TaCo3 [R-3m] by r2SCAN -> Fermi-level DOS projected onto Ta 5d orbitals (per eV per Ta atom) 0.15, Fermi-level DOS projected onto Co 3d orbitals (per eV per Co atom) 0.87
hexagonal TiCrB<sub>4</sub> [P6/mmm] by r2SCAN -> Fermi-level DOS projected onto Ti 3d orbitals (per eV per Ti atom) 0.40, Fermi-level DOS projected onto Cr 3d orbitals (per eV per Cr atom) 0.94, Fermi-level DOS projected onto B 2p orbitals (per eV per B atom) 0.086
tetragonal La<sub>2</sub>Cu<sub>2</sub>AsO<sub>2</sub>S [P4mm] by r2SCAN -> Fermi-level DOS projected onto La 5d orbitals (per eV per La atom) 0.043, Fermi-level DOS projected onto La 4f orbitals (per eV per La atom) 0.018, Fermi-level DOS projected onto Cu 3d orbitals (per eV per Cu atom) 0.23, Fermi-level DOS projected onto As 4s orbitals (per eV per As atom) 0.014, Fermi-level DOS projected onto As 4p orbitals (per eV per As atom) 0.70, Fermi-level DOS projected onto O 2p orbitals (per eV per O atom) 0.017
Mg6CuIn3 [P21/m] by r2SCAN -> Fermi-level DOS projected onto Cu 3d orbitals (per eV per Cu atom) 0.058, Fermi-level DOS projected onto In 5s orbitals (per eV per In atom) 0.091, Fermi-level DOS projected onto In 5p orbitals (per eV per In atom) 0.56
cubic LaRuGa<sub>3</sub> [Pm-3m] by r2SCAN -> Fermi-level DOS projected onto La 5d orbitals (per eV per La atom) 0.46, Fermi-level DOS projected onto La 4f orbitals (per eV per La atom) 0.081, Fermi-level DOS projected onto Ru 4d orbitals (per eV per Ru atom) 0.97, Fermi-level DOS projected onto Ga 4s orbitals (per eV per Ga atom) 0.050, Fermi-level DOS projected onto Ga 4p orbitals (per eV per Ga atom) 0.24
monoclinic YAu<sub>3</sub>Ga<sub>2</sub> [C2/m] by r2SCAN -> Fermi-level DOS projected onto Y 4d orbitals (per eV per Y atom) 0.48, Fermi-level DOS projected onto Au 5d orbitals (per eV per Au atom) 0.079, Fermi-level DOS projected onto Ga 4s orbitals (per eV per Ga atom) 0.057, Fermi-level DOS projected onto Ga 4p orbitals (per eV per Ga atom) 0.33
tetragonal MnFeRu<sub>2</sub> [P4/mmm] by r2SCAN -> Fermi-level DOS projected onto Mn 3d orbitals (per eV per Mn atom) 0.42, Fermi-level DOS projected onto Fe 3d orbitals (per eV per Fe atom) 0.46, Fermi-level DOS projected onto Ru 4d orbitals (per eV per Ru atom) 0.77
Sc3MgAl12 [P4/mmm] by r2SCAN -> Fermi-level DOS projected onto Sc 3d orbitals (per eV per Sc atom) 0.55, Fermi-level DOS projected onto Al 3p orbitals (per eV per Al atom) 0.22
Ba3Pt2Zn4 [C2/m] by r2SCAN -> Fermi-level DOS projected onto Ba 5d orbitals (per eV per Ba atom) 0.90, Fermi-level DOS projected onto Pt 5d orbitals (per eV per Pt atom) 0.18, Fermi-level DOS projected onto Zn 3d orbitals (per eV per Zn atom) 0.008
LaAsSe [Pnma] by r²SCAN+rVV10 -> Fermi-level DOS projected onto La 5d orbitals (per eV per La atom) 0.002, Fermi-level DOS projected onto La 4f orbitals (per eV per La atom) 0.001, Fermi-level DOS projected onto As 4s orbitals (per eV per As atom) 0.001, Fermi-level DOS projected onto As 4p orbitals (per eV per As atom) 0.006, Fermi-level DOS projected onto Se 4p orbitals (per eV per Se atom) 0.003
orthorhombic TiPt<sub>2</sub>Al<sub>2</sub> [Pmmn] by r2SCAN -> Fermi-level DOS projected onto Ti 3d orbitals (per eV per Ti atom) 1.00, Fermi-level DOS projected onto Pt 5d orbitals (per eV per Pt atom) 0.24, Fermi-level DOS projected onto Al 3p orbitals (per eV per Al atom) 0.28
hexagonal PrRhIn [P-62m] by r2SCAN -> Fermi-level DOS projected onto Pr 5d orbitals (per eV per Pr atom) 0.75, Fermi-level DOS projected onto Rh 4d orbitals (per eV per Rh atom) 0.54, Fermi-level DOS projected onto In 5s orbitals (per eV per In atom) 0.043, Fermi-level DOS projected onto In 5p orbitals (per eV per In atom) 0.70
rhombohedral SrMg<sub>2</sub>Ag<sub>2</sub>Sn<sub>2</sub> [R-3m] by r2SCAN -> Fermi-level DOS projected onto Sr 4d orbitals (per eV per Sr atom) 0.40, Fermi-level DOS projected onto Ag 4d orbitals (per eV per Ag atom) 0.032, Fermi-level DOS projected onto Sn 5s orbitals (per eV per Sn atom) 0.010, Fermi-level DOS projected onto Sn 5p orbitals (per eV per Sn atom) 0.34
Ta3W2Ir [P4/mmm] by r2SCAN -> Fermi-level DOS projected onto Ta 5d orbitals (per eV per Ta atom) 0.47, Fermi-level DOS projected onto W 5d orbitals (per eV per W atom) 0.86, Fermi-level DOS projected onto Ir 5d orbitals (per eV per Ir atom) 0.67
tetragonal Sr<sub>2</sub>Pd<sub>3</sub>GaSi<sub>4</sub> [P-4m2] by r2SCAN -> Fermi-level DOS projected onto Sr 4d orbitals (per eV per Sr atom) 0.33, Fermi-level DOS projected onto Pd 4d orbitals (per eV per Pd atom) 0.20, Fermi-level DOS projected onto Ga 4s orbitals (per eV per Ga atom) 0.053, Fermi-level DOS projected onto Ga 4p orbitals (per eV per Ga atom) 0.14, Fermi-level DOS projected onto Si 3p orbitals (per eV per Si atom) 0.39
Ti5Nb5As6 [Amm2] by r2SCAN -> Fermi-level DOS projected onto Ti 3d orbitals (per eV per Ti atom) 0.68, Fermi-level DOS projected onto Nb 4d orbitals (per eV per Nb atom) 0.91, Fermi-level DOS projected onto As 4s orbitals (per eV per As atom) 0.013, Fermi-level DOS projected onto As 4p orbitals (per eV per As atom) 0.088
orthorhombic ZrAs<sub>2</sub> [Pnma] by r2SCAN -> Fermi-level DOS projected onto Zr 4d orbitals (per eV per Zr atom) 0.18, Fermi-level DOS projected onto As 4s orbitals (per eV per As atom) 0.011, Fermi-level DOS projected onto As 4p orbitals (per eV per As atom) 0.069
hexagonal Ti<sub>3</sub>Nb<sub>3</sub>Ge<sub>2</sub>Si [P-62m] by r2SCAN -> Fermi-level DOS projected onto Ti 3d orbitals (per eV per Ti atom) 0.88, Fermi-level DOS projected onto Nb 4d orbitals (per eV per Nb atom) 0.58, Fermi-level DOS projected onto Ge 4s orbitals (per eV per Ge atom) 0.004, Fermi-level DOS projected onto Ge 4p orbitals (per eV per Ge atom) 0.053, Fermi-level DOS projected onto Si 3p orbitals (per eV per Si atom) 0.081
cubic LaPt<sub>4</sub>Si<sub>12</sub> [Im-3] by r2SCAN -> Fermi-level DOS projected onto La 5d orbitals (per eV per La atom) 0.37, Fermi-level DOS projected onto La 4f orbitals (per eV per La atom) 0.20, Fermi-level DOS projected onto Pt 5d orbitals (per eV per Pt atom) 0.14, Fermi-level DOS projected onto Si 3p orbitals (per eV per Si atom) 0.61
rhombohedral Mn<sub>4</sub>Co<sub>8</sub>Ge<sub>3</sub>Si [R-3m] by r2SCAN -> Fermi-level DOS projected onto Mn 3d orbitals (per eV per Mn atom) 0.34, Fermi-level DOS projected onto Co 3d orbitals (per eV per Co atom) 0.29, Fermi-level DOS projected onto Ge 4s orbitals (per eV per Ge atom) 0.022, Fermi-level DOS projected onto Ge 4p orbitals (per eV per Ge atom) 0.16, Fermi-level DOS projected onto Si 3p orbitals (per eV per Si atom) 0.16
monoclinic Pd<sub>8</sub>Ga<sub>2</sub>S [C2/m] by r2SCAN -> Fermi-level DOS projected onto Pd 4d orbitals (per eV per Pd atom) 0.30, Fermi-level DOS projected onto Ga 4s orbitals (per eV per Ga atom) 0.051, Fermi-level DOS projected onto Ga 4p orbitals (per eV per Ga atom) 0.34, Fermi-level DOS projected onto S 3p orbitals (per eV per S atom) 0.50
triclinic MnCu<sub>2</sub>Zn<sub>8</sub> [P-1] by r2SCAN -> Fermi-level DOS projected onto Mn 3d orbitals (per eV per Mn atom) 0.71, Fermi-level DOS projected onto Cu 3d orbitals (per eV per Cu atom) 0.069, Fermi-level DOS projected onto Zn 3d orbitals (per eV per Zn atom) 0.008
LaRu4Sb12 [Im-3] by r2SCAN -> Fermi-level DOS projected onto La 5d orbitals (per eV per La atom) 0.16, Fermi-level DOS projected onto La 4f orbitals (per eV per La atom) 0.21, Fermi-level DOS projected onto Ru 4d orbitals (per eV per Ru atom) 0.51, Fermi-level DOS projected onto Sb 5s orbitals (per eV per Sb atom) 0.011, Fermi-level DOS projected onto Sb 5p orbitals (per eV per Sb atom) 0.44
Cu3RuF8 [P21, no. 4] by r²SCAN+U -> Fermi-level DOS projected onto Cu 3d orbitals (per eV per Cu atom) 0.85, Fermi-level DOS projected onto Ru 4d orbitals (per eV per Ru atom) 0.62, Fermi-level DOS projected onto F 2p orbitals (per eV per F atom) 0.059
orthorhombic Nb<sub>6</sub>Mn<sub>5</sub>Fe [Immm] by r2SCAN -> Fermi-level DOS projected onto Nb 4d orbitals (per eV per Nb atom) 0.32, Fermi-level DOS projected onto Mn 3d orbitals (per eV per Mn atom) 0.36, Fermi-level DOS projected onto Fe 3d orbitals (per eV per Fe atom) 0.69
tetragonal Pd<sub>5</sub>BiTe [P4/mmm] by r2SCAN -> Fermi-level DOS projected onto Pd 4d orbitals (per eV per Pd atom) 0.45, Fermi-level DOS projected onto Bi 6s orbitals (per eV per Bi atom) 0.19, Fermi-level DOS projected onto Bi 6p orbitals (per eV per Bi atom) 0.73, Fermi-level DOS projected onto Te 5s orbitals (per eV per Te atom) 0.19, Fermi-level DOS projected onto Te 5p orbitals (per eV per Te atom) 0.51
Pd5Pt6Al [Immm] by r2SCAN -> Fermi-level DOS projected onto Pd 4d orbitals (per eV per Pd atom) 1.21, Fermi-level DOS projected onto Pt 5d orbitals (per eV per Pt atom) 1.28, Fermi-level DOS projected onto Al 3p orbitals (per eV per Al atom) 0.14
orthorhombic ZrGaGe [Cmcm] by r2SCAN -> Fermi-level DOS projected onto Zr 4d orbitals (per eV per Zr atom) 0.74, Fermi-level DOS projected onto Ga 4s orbitals (per eV per Ga atom) 0.026, Fermi-level DOS projected onto Ga 4p orbitals (per eV per Ga atom) 0.29, Fermi-level DOS projected onto Ge 4s orbitals (per eV per Ge atom) 0.024, Fermi-level DOS projected onto Ge 4p orbitals (per eV per Ge atom) 0.083
orthorhombic InV<sub>2</sub>O<sub>5</sub> [Cmcm] by r²SCAN+U -> Fermi-level DOS projected onto In 5s orbitals (per eV per In atom) 0.017, Fermi-level DOS projected onto In 5p orbitals (per eV per In atom) 0.013, Fermi-level DOS projected onto V 3d orbitals (per eV per V atom) 0.62, Fermi-level DOS projected onto O 2p orbitals (per eV per O atom) 0.068
orthorhombic V<sub>6</sub>GaSi [Amm2] by r2SCAN -> Fermi-level DOS projected onto V 3d orbitals (per eV per V atom) 0.58, Fermi-level DOS projected onto Ga 4s orbitals (per eV per Ga atom) 0.009, Fermi-level DOS projected onto Ga 4p orbitals (per eV per Ga atom) 0.13, Fermi-level DOS projected onto Si 3p orbitals (per eV per Si atom) 0.081
Sc3Cu8Ag [P3m1] by r2SCAN -> Fermi-level DOS projected onto Sc 3d orbitals (per eV per Sc atom) 1.20, Fermi-level DOS projected onto Cu 3d orbitals (per eV per Cu atom) 0.16, Fermi-level DOS projected onto Ag 4d orbitals (per eV per Ag atom) 0.039
orthorhombic La<sub>4</sub>ScAg<sub>3</sub> [Pmmm] by r2SCAN -> Fermi-level DOS projected onto La 5d orbitals (per eV per La atom) 1.18, Fermi-level DOS projected onto La 4f orbitals (per eV per La atom) 0.12, Fermi-level DOS projected onto Sc 3d orbitals (per eV per Sc atom) 1.14, Fermi-level DOS projected onto Ag 4d orbitals (per eV per Ag atom) 0.077